Computed values

At the transition-state theory on ωB97M-V//r2SCAN+rVV10 level, the reaction Ru(tmm)(CO)3 → Ru(tmm)(CO)2* + CO (Ru(tmm)(CO)3 = tricarbonyl(trimethylenemethane)ruthenium) at a full inhibitor layer of (dimethylamino)trimethylsilane (bound by SiMe3(NMe2) + H* → SiC3H9* + C2H7N; 0.7 per nm²) on SiOCH model surface of methylated a-SiO$_2$ (2.8 Si-CH$_3$/nm², 1.4 OH/nm²) (1.45 nm² cell, gas at 10 Pa) (remark: not checked against measurements; one patch of a glass that a learned potential made; the slab may have a lower form; with estimated vibrations) shows a Arrhenius activation energy of the reaction from the adsorbed state (250 °C) of 1.61 eV, a log10 of the rate constant of the reaction from the adsorbed state in s⁻¹ (250 °C) of -2.4, a log10 of the reverse rate constant in s⁻¹ (250 °C) of 9.6, a Arrhenius activation energy of desorption of the gaseous product (250 °C) of 0.21 eV, a log10 of the rate constant of desorption of the gaseous product in s⁻¹ (250 °C) of 11.9 and a log10 of the reaction probability per collision (250 °C) of -15.5.